DFT results

We ran PET-OMat-S (machine-learned potential) on V4Co4Sn3Si in P-43m, #215 and found that its ΔH_mix relative to VCoSi (F-43m) and VCoSn (F-43m) is 28.66 meV atom⁻¹.